wurtzite ZnO with Be on 8.33% of the cation sites, (0001) film at 0% biaxial strain, one quasi-random Zn44Be4O48 cell, uniform polarization reversal through the layered hexagonal structure; PBEsol (remark: not checked against measurements); switching barrier Eb 240.3 meV per formula unit; energy difference between the reversed and initial states at fixed dopant positions 0.0 meV per formula unit; half of the polarisation reversal 2P_s along the c-axis 88.1 μC/cm²
amorphous Ga-Zn oxide (Ga:Zn = 1:1), O atom (bonded to 2 Ga and 1 Zn; 2.96 Å from the defect) at an O vacancy (charge 0; the missing O was bonded to 2 Ga and 1 Zn; nearest metals Ga at 1.6 Å, Zn at 1.7 Å, Ga at 2.8 Å, Zn at 3.0 Å and Ga at 3.2 Å); LAK on r²SCAN geometries (remark: such values missed their lab check; a learned potential made the glass); C_Q (e²qQ/h) of ¹⁷O 4.75 MHz
monoclinic HfO2 in #14, Cu–Sn complex (Cu_i–Sn_Hf), charge +2, spin 1/2, about C1 symmetry, nucleus: O with 1 Cu at 1.93 Å, 2 Hf at 2.14 to 2.22 Å and 1 Sn at 2.15 Å, 1.93 Å from the atom with the most spin; DD-PBE0 on HSE06 geometries; isotropic hyperfine parameter a for ¹⁷O -39.8 MHz; A_dip(¹⁷O) (A∥ = A_iso + 2A_dip) -16.0 MHz; ¹⁷O CQ 3.76 MHz; net unpaired spin inside the atomic Voronoi polyhedron 0.088 electrons
clean Co(0001), surface Co atom (bonded to 9 Co, and to Ru of the adsorbate; level with the adsorbate-free surface's top heavy atom; one of 3 alike) beside intact adsorbed RuCp2, coverage 1.19 per nm²; r²SCAN ΔSCF on r²SCAN+rVV10 geometries (remark: its lab check passed, but had no case like this; partly dissociated, with a bond stretched by over 18%; its calibration, in a metal, may not carry over; at best metastable, as a reacted form is lower; about the mean of a spin-split line); Co 2p3/2 core-level binding energy (CLBE, Fermi-level reference, aligned to one measured peak) 778.43 eV